Computed values

At the r2SCAN+rVV10 level, La2PbHfO6 (R-3) shows a ΔH_f of -3.19 eV per atom.